Q: What does DFT-HSE06 give for Co on the La site (Co(La)) in hexagonal La2O3 (charge -1, spin 3/2, about C3v symmetry, nucleus: La with 8 O at 2.35 to 3.24 Å, 5.32 Å from the atom with the most spin) (remark: hardly checked against measurements for such a metal; the isotropic part lacks core polarization)?
A: The lanthanum-139 principal hyperfine constant closest to zero is 0.84 MHz, the middle eigenvalue of the ¹³⁹La hyperfine interaction tensor (ordered by absolute value) is 0.84 MHz and the largest-magnitude principal value of the ¹³⁹La hyperfine tensor is 1.89 MHz.